Calculated properties

rhombohedral Ca2ScTaO6 [#146] | DFT (r2SCAN) | total (electronic + ionic) dielectric constant 24.4
Gd2Hf2O7 [Fd-3m] | r2SCAN, with HSE06's ε∞ | total (electronic + ionic) dielectric constant 34.8
tetragonal Hf2ZrO6 [#137] | hybrid DFT (HSE06) | total (electronic + ionic) dielectric constant 71.6
monoclinic CaLaNiTaO6 [#7] | r2SCAN+U, with HSE06's ε∞ | total (electronic + ionic) dielectric constant 22.3